Calculated properties

Q: What does PBE+D3 give for α-ThSi2-type LaSi2 (#141)?
A: The atomic volume is 20.9 Å3/atom.